orthorhombic SnBa$_{3}$TeS$_{4}$ [Cmcm, orthorhombic], antimony-on-tin substitution | r2SCAN+rVV10 with HSE06 band edges (remark: further charges may be stable) | zero phonon line (hole capture at charge -1): 1.52 eV | relaxation energy (hole capture at charge -1): 0.75 eV | mean phonon energy (hole capture at charge -1): 24 meV | lower bound on the Huang Rhys factor (hole capture at charge -1): 31.6 | classical barrier to nonradiative capture (hole capture at charge -1): 0.20 eV | emission peak if radiative (hole capture at charge -1): 0.77 eV
cubic MoZnBa$_{2}$O$_{6}$ [Fm-3m, cubic], oxygen vacancy | r2SCAN with HSE06 band edges (remark: further charges may be stable) | emission width at 300 K (hole capture at charge +1): 0.61 eV
rhombohedral ZrY$_{2}$CaO$_{6}$ [R3, rhombohedral], calcium vacancy | DD-RSH-CAM | transition level above valence band (+4/+3): 0.68 eV | transition level below conduction band (+4/+3): 6.90 eV | transition level above valence band (-1/-2): 2.59 eV | transition level below conduction band (-1/-2): 4.99 eV
cubic AgBa$_{2}$Sb [Fm-3m, cubic], tellurium-on-antimony substitution | HSE06 | transition level above valence band (+1/0): 0.48 eV | transition level below conduction band (+1/0): 0.00 eV